DFT results

## Zn2CoWO6 (R3), at 300 K
r²SCAN+U results
frequency at 50% cumulative lattice thermal conductivity for 100 nm grains: 80 cm^-1
frequency at 90% cumulative lattice thermal conductivity for 100 nm grains: 298 cm^-1

## ZnBeTe2 (Pmn21), at T = 600 K
r²SCAN+rVV10 results
frequency at 50% cumulative lattice thermal conductivity for 100 nm grains: 64 cm^-1
frequency at 90% cumulative lattice thermal conductivity for 100 nm grains: 112 cm^-1